{"compound": "RuNbN2", "space_group": "P3m1", "method": "AM05", "density of states N(E) averaged over approximately E_F ± 0.2 eV [states/eV per atom]": 0.416}
{"compound": "orthorhombic Ag5InSn2", "space_group": "Pmm2", "system": "+2.4% (010) biaxial strain", "method": "DFT (r2SCAN)", "density of states N(E) averaged over approximately E_F ± 0.2 eV [states/eV per atom]": 0.284, "energy difference ΔE with respect to the unstrained lattice [meV atom⁻¹]": 6.937, "direction-averaged in-plane stress σ_ip (positive for tension) [GPa]": 2.206}
{"compound": "cubic LuYIn2", "space_group": "Fm-3m", "method": "LDA (VWN)", "density of states N(E) averaged over approximately E_F ± 0.2 eV [states/eV per atom]": 0.623, "mean Fermi speed [10⁵ m/s]": 4.438}
{"compound": "L12 Pt3Al", "system": "uniaxial [110] strain of +3%", "method": "SCAN", "density of states N(E) averaged over approximately E_F ± 0.2 eV [states/eV per atom]": 0.555, "mean Fermi speed [10⁵ m/s]": 3.912}
{"compound": "tetragonal YRh2Si2", "space_group": "I4/mmm", "method": "SCAN", "density of states N(E) averaged over approximately E_F ± 0.2 eV [states/eV per atom]": 0.386}
{"compound": "trigonal TaNbAsP", "space_group": "P3m1", "system": "under +3.6% shear between [11-20] and [0001]", "method": "SCAN", "density of states N(E) averaged over approximately E_F ± 0.2 eV [states/eV per atom]": 0.180}
{"compound": "trigonal ordered W0.5Mo0.5N", "space_group": "P3m1", "system": "-2% (10-10) biaxial strain", "method": "DFT (r2SCAN)", "density of states N(E) averaged over approximately E_F ± 0.2 eV [states/eV per atom]": 0.651}
{"compound": "orthorhombic Ru2Rh", "space_group": "Cmcm", "system": "-1% (100) biaxial strain", "method": "rSCAN", "density of states N(E) averaged over approximately E_F ± 0.2 eV [states/eV per atom]": 0.809}
{"compound": "hexagonal Mg3Sc", "space_group": "P63/mmc", "method": "DFT (r2SCAN)", "remark": "doubtful", "density of states N(E) averaged over approximately E_F ± 0.2 eV [states/eV per atom]": 0.683}
{"compound": "trigonal HfZrTiN3", "space_group": "P3m1", "system": "-0.5% (0001) biaxial strain", "method": "vdW-DF-C09", "density of states N(E) averaged over approximately E_F ± 0.2 eV [states/eV per atom]": 0.329}
{"compound": "rhombohedral B3Al2Sb5", "space_group": "R3m", "system": "pressurized to 1.5 GPa", "method": "DFT (PBE)", "density of states N(E) averaged over approximately E_F ± 0.2 eV [states/eV per atom]": 0.092}
{"compound": "tetragonal Ba2FeNbO6", "space_group": "P4/mmm", "system": "-0.8% (110) biaxial strain", "method": "DFT (PBEsol)", "density of states N(E) averaged over approximately E_F ± 0.2 eV [states/eV per atom]": 0.260, "spin polarization around the Fermi energy [%]": -40.35, "largest atomic spin magnetic moment [Bohr magnetons]": 3.245, "energy difference ΔE with respect to the unstrained lattice [meV atom⁻¹]": 1.553, "direction-averaged in-plane stress σ_ip (positive for tension) [GPa]": -2.146}